Computed values

Crystal	Symmetry	Functional	Result
CuLi$_{3}$F$_{7}$	Cm, No. 8	DFT (r2SCAN)	electron m* (∥ b) 0.75 m_0; electron effective mass along c 1.8 m_0
N$_{2}$H$_{7}$ScF$_{4}$	C2, No. 5	r2SCAN+rVV10	electron mass 2° off the c-axis 3.3 m_0; effective mass of electrons at an angle of 2° to the normal of the (100) plane 11 m_0; electron m* (∥ b) 19 m_0
Cd$_{2}$MgCs$_{2}$Se$_{4}$	C2/m, No. 12	r2SCAN+rVV10	effective mass m$_{n}$* for electrons 5° away from the a axis 0.21 m_0; electron m* (∥ b) 0.23 m_0; m$_{e}$* (5° from c*) 0.28 m_0
Ni$_{3}$OF$_{5}$	P1, No. 1	r2SCAN+U	conduction-band effective mass along the [1$\bar{1}$0] axis 19 m_0
Bi2InNbO7	Imma	DFT (r2SCAN)	electron effective mass along c 0.43 m_0; electron m* (∥ b) 0.90 m_0; electron effective mass along a 0.95 m_0
NpHI6	C2/m	r2SCAN+rVV10	conduction-band effective mass along the [101] axis 1.8 m_0; electron m* (∥ b) 6.0 m_0; conduction-band effective mass along the [10$\bar{1}$] axis 19 m_0
TiBr$_{2}$Cl	Amm2, No. 38	r2SCAN+U+rVV10	electron effective mass along a 4.0 m_0; electron m* (∥ b) 16 m_0; electron effective mass along c 28 m_0
TlBa4SbO8	Cmmm	DFT (r2SCAN)	electron m* (∥ b) 0.42 m_0; electron effective mass along c 0.51 m_0; electron effective mass along a 0.53 m_0
VLa$_{3}$SrO$_{8}$	Cmcm, No. 63	DFT (r2SCAN)	electron effective mass along a 3.1 m_0; electron effective mass along c 4.3 m_0
LaPrCr2O8	I-4m2	r2SCAN+U	electron effective mass along c 1.5 m_0
Ga$_{4}$In$_{5}$Cs$_{3}$	I$\bar{4}$m2, No. 119	DFT (r2SCAN)	electron effective mass in the ab plane 0.10 m_0; electron effective mass along c 0.26 m_0
K3TeS2	P-62m	r2SCAN+rVV10	electron effective mass along c 0.058 m_0
C$_{9}$H$_{7}$BrN$_{2}$O$_{4}$	P2$_{1}$, No. 4	r2SCAN+rVV10	electron m* (∥ b) 9.7 m_0
HgCeRbTe$_{3}$	Cmcm, No. 63	r2SCAN+rVV10	electron effective mass along a 0.20 m_0; electron effective mass along c 0.33 m_0; electron m* (∥ b) 0.54 m_0
PuRb$_{2}$Cl$_{5}$	Pnma, No. 62	r2SCAN+rVV10	electron m* (∥ b) 2.8 m_0
ScFeMgO$_{4}$	Imma, No. 74	r2SCAN+U	electron effective mass along a 3.9 m_0; electron m* (∥ b) 4.6 m_0
Cr$_{2}$CaO$_{7}$	P2$_{1}$, No. 4	DFT (r2SCAN)	conduction-band effective mass along the bc-plane normal 12 m_0; electron m* (∥ b) 16 m_0; electron effective mass along c 48 m_0
tetragonal zircon VBiO$_{4}$	-	DFT (r2SCAN)	electron effective mass in the ab plane 5.9 m_0; electron effective mass along c 0.56 m_0
BiLi$_{4}$K$_{2}$Sb	Pmm2, No. 25	r2SCAN+rVV10	electron m* (∥ b) 0.19 m_0; electron effective mass along a 0.27 m_0; electron effective mass along c 0.29 m_0
Ac$_{2}$NBr$_{3}$	Ibam, No. 72	r2SCAN+rVV10	electron effective mass along a 0.44 m_0; electron effective mass along c 1.1 m_0; electron m* (∥ b) 1.2 m_0
Eu$_{2}$Sr$_{2}$BaCl$_{10}$	I4/mmm, No. 139	r2SCAN+rVV10	electron effective mass in the ab plane 0.78 m_0
TiCaTeO$_{6}$	P$\bar{3}$1c, No. 163	DFT (r2SCAN)	electron effective mass in the ab plane 0.91 m_0; electron effective mass along c 8.8 m_0
MgNb2Rh3Bi3	Cc	DFT (r2SCAN)	electron m* (∥ b) 0.62 m_0; effective electron mass at 6° to the [101] direction 0.64 m_0; effective electron mass at 6° to the [10$\bar{1}$] direction 1.2 m_0
NbAsPCl13	Cmc21	r2SCAN+rVV10	electron effective mass along c 25 m_0